{"formula": "hydroxylated m-HfO2(-111) slab with 2.3 singly coordinated and 2.3 bridge-bonded OH groups per nm² of surface", "case": "C atom (bonded to N and 3 C; one of 2 alike) of intact adsorbed W(NtBu)2(NMe2)2, areal coverage of 0.57 per square nanometer", "xc": "r2SCAN+rVV10", "remark": "at best metastable, as a reacted form is lower", "r(C-N) [Å]": 1.44, "bonded C–C distance [Å]": 1.53, "vertical position with respect to the top non-H surface atom prior to adsorption [Å]": 2.7}
{"formula": "α-quartz SiO2", "case": "complex formed by a substitutional Mg impurity at the Si site and a Li interstitial defect, charge +1, spin 1, about C2 symmetry, nucleus: O with 2 Si at 1.59 to 1.64 Å, 2.52 Å from the atom with the most spin, mean of 2 alike", "xc": "DD-PBE0 on HSE06 geometries", "remark": "the ground state is unsure", "¹⁷O isotropic hyperfine coupling constant [MHz]": -1.48, "axial component of the ¹⁷O hyperfine tensor, (A∥ − A_iso)/2 [MHz]": -3.65, "nuclear quadrupole coupling constant of ¹⁷O [MHz]": -5.30, "spin density integrated over the atom's Voronoi cell [electrons]": 0.035}